Computed values

[DFT (r2SCAN)] orthorhombic Nb2HfP (Cmcm), Zr_Hf defect, 1 in every 6 substituted: energy of substitution = -0.1 eV
[DFT (r2SCAN)] α-quartz GeO2, Te_Ge defect, 1 in every 9 substituted (remark: doubtful: two programs disagree under PBEsol): energy of substitution = 3.1 eV
[DFT (r2SCAN)] orthorhombic Sn3In3Ni5Rh (Pmm2), Sb_Sn defect (next to 3 In, 4 Ni and 2 Rh), 1 in every 6 substituted: energy of substitution = 0.2 eV
[OFR2] L12 Pd3Ti, Ga_Ti defect, 1 in every 8 substituted (remark: doubtful: it includes the strain energy of another functional's geometry): energy of substitution = 0.3 eV